Cu<sub>2</sub>Ga<sub>2</sub>Te<sub>3</sub>Se (C2) by Boltzmann equation in r2SCAN+rVV10 → Wigner coherence term as a fraction of the total lattice thermal conductivity at 300 K (r2SCAN, Boltzmann transport) 0.82 %, κ<sub>L</sub>,max/κ<sub>L</sub>,min at 300 K (r2SCAN, BTE) 1.06, worst-direction phonon thermal conductivity k<sub>ph</sub> at 300 K (Boltzmann transport, r2SCAN) 9.74 W m⁻¹ K⁻¹, mode-averaged phonon linewidth normalized by frequency at 300 K in r2SCAN with van der Waals corrections 1.2 %, average κ<sub>L</sub> at 300 K (BTE, r2SCAN) 9.95 W m⁻¹ K⁻¹
KAuSe<sub>2</sub> (P4/mbm) by Boltzmann equation in r2SCAN+rVV10 → Wigner coherence term as a fraction of the total lattice thermal conductivity at 300 K (r2SCAN, Boltzmann transport) 2.50 %, κ<sub>L</sub>,max/κ<sub>L</sub>,min at 300 K (r2SCAN, BTE) 9.17, worst-direction phonon thermal conductivity k<sub>ph</sub> at 300 K (Boltzmann transport, r2SCAN) 0.83 W m⁻¹ K⁻¹, mean phonon Γ/ω at 300 K (r2SCAN BTE) 2.63 %, average κ<sub>L</sub> at 300 K (BTE, r2SCAN) 3.11 W m⁻¹ K⁻¹
MgBe<sub>2</sub>Te<sub>3</sub> (Cc) by Boltzmann equation in r2SCAN+rVV10 → Wigner coherence term as a fraction of the total lattice thermal conductivity at 300 K (r2SCAN, Boltzmann transport) 0.73 %, κ<sub>L</sub>,max/κ<sub>L</sub>,min at 300 K (r2SCAN, BTE) 1.09, worst-direction phonon thermal conductivity k<sub>ph</sub> at 300 K (Boltzmann transport, r2SCAN) 14.66 W m⁻¹ K⁻¹, mean phonon Γ/ω at 300 K (r2SCAN BTE) 0.53 %, average κ<sub>L</sub> at 300 K (BTE, r2SCAN) 15.43 W m⁻¹ K⁻¹, direction-averaged lattice thermal conductivity κ<sub>L</sub> for 20 nm grains at 300 K from dispersion-corrected r2SCAN 3.04 W m⁻¹ K⁻¹
Cu<sub>3</sub>VTe<sub>2</sub>S<sub>2</sub> (Cmm2) by Boltzmann equation in r2SCAN+rVV10 → Wigner coherence term as a fraction of the total lattice thermal conductivity at 300 K (r2SCAN, Boltzmann transport) 0.45 %, κ<sub>L</sub>,max/κ<sub>L</sub>,min at 300 K (r2SCAN, BTE) 1.15, worst-direction phonon thermal conductivity k<sub>ph</sub> at 300 K (Boltzmann transport, r2SCAN) 7.97 W m⁻¹ K⁻¹, mode-averaged phonon linewidth normalized by frequency at 300 K in r2SCAN with van der Waals corrections 1.4 %, direction-averaged lattice thermal conductivity κ<sub>L</sub> at 300 K from dispersion-corrected r2SCAN 8.64 W m⁻¹ K⁻¹
Na<sub>2</sub>AuSb (Cmcm) by Boltzmann equation in r2SCAN → Wigner coherence term as a fraction of the total lattice thermal conductivity at 300 K (r2SCAN, Boltzmann transport) 16.43 %, lattice thermal conductivity anisotropy κ<sub>max</sub>/κ<sub>min</sub> at 300 K (r2SCAN) 1.45, lowest directional κ<sub>L</sub> at 300 K (r2SCAN) 0.62 W m⁻¹ K⁻¹, mode-averaged phonon linewidth normalized by frequency at 300 K with the r2SCAN meta-GGA 7.3 %, average κ<sub>L</sub> at 300 K (BTE, r2SCAN) 0.76 W m⁻¹ K⁻¹
TiGe2O6 (C2/c) by Boltzmann equation in r2SCAN → Wigner coherence term as a fraction of the total lattice thermal conductivity at 300 K (r2SCAN, Boltzmann transport) 13.75 %, κ<sub>L</sub>,max/κ<sub>L</sub>,min at 300 K (r2SCAN, BTE) 1.96, worst-direction phonon thermal conductivity k<sub>ph</sub> at 300 K (Boltzmann transport, r2SCAN) 2.48 W m⁻¹ K⁻¹, mean phonon Γ/ω at 300 K (r2SCAN BTE) 2.74 %, average κ<sub>L</sub> (r2SCAN, 300 K) 3.4 W m⁻¹ K⁻¹
Li<sub>2</sub>ZnGeO<sub>4</sub> (Pc) by Boltzmann equation in r2SCAN → Wigner coherence term as a fraction of the total lattice thermal conductivity at 300 K (r2SCAN, Boltzmann transport) 1.68 %, κ<sub>L</sub>,max/κ<sub>L</sub>,min at 300 K (r2SCAN, BTE) 1.23, lowest directional κ<sub>L</sub> at 300 K (r2SCAN) 12.4 W m⁻¹ K⁻¹, mean phonon Γ/ω at 300 K (r2SCAN BTE) 1.09 %, average κ<sub>L</sub> at 300 K (BTE, r2SCAN) 13.56 W m⁻¹ K⁻¹
Ba3AlAs3 (Cmce) by Boltzmann equation in r2SCAN → Wigner coherence term as a fraction of the total lattice thermal conductivity at 300 K (r2SCAN, Boltzmann transport) 15.49 %, κ<sub>L</sub>,max/κ<sub>L</sub>,min at 300 K (r2SCAN, BTE) 1.11, worst-direction phonon thermal conductivity k<sub>ph</sub> at 300 K (Boltzmann transport, r2SCAN) 0.98 W m⁻¹ K⁻¹, mean phonon Γ/ω at 300 K (r2SCAN BTE) 2.38 %, average κ<sub>L</sub> (r2SCAN, 300 K) 1.04 W m⁻¹ K⁻¹